crystal & symmetry & functional & result \\
\hline
Y$_4$NCl$_6$ & Pbam, No. 55 & r2SCAN+rVV10 & N-site V$_{zz}$ -0.51 ×10²¹ V/m²; (V$_{xx}$ − V$_{yy}$)/V$_{zz}$ at the N site 0.08; magnitude of C$_Q$(N) 0.252 MHz; highest nuclear quadrupole resonance frequency of nitrogen 0.194 MHz \\
SrCa$_2$Pd$_2$ & P4/mbm, No. 127 & r²SCAN & Sr-site V$_{zz}$ 5.83 ×10²¹ V/m²; (V$_{xx}$ − V$_{yy}$)/V$_{zz}$ at the Sr site 0.00; magnitude of C$_Q$(Sr) 43.0 MHz; highest nuclear quadrupole resonance frequency of strontium 7.16 MHz; Ca-site V$_{zz}$ 2.73 ×10²¹ V/m²; (V$_{xx}$ − V$_{yy}$)/V$_{zz}$ at the Ca site 0.02 \\